DFT results

[r2SCAN] low-density a-InGaZnO₄ (ρ = 5.53 g/cm³), O atom (bonded to 1 Ga and 2 Zn; 2.76 Å from the defect) at interstitial H (charge +1; as a hydroxyl; nearest metals Ga at 2.3 Å, Ga at 2.3 Å, Zn at 2.5 Å, In at 2.9 Å and In at 3.0 Å) (remark: not checked against measurements; a learned potential made the glass; includes a lasting rearrangement of the glass; without the cell's charged background, about 0.2 eV higher per unit of positive charge; with the core hole its sign may differ): initial-state O 1s binding-energy shift (relative to its element's mean in the defect-free film) = -0.41 eV, initial-state O 1s binding-energy shift (relative to the same atom without the defect) = -0.09 eV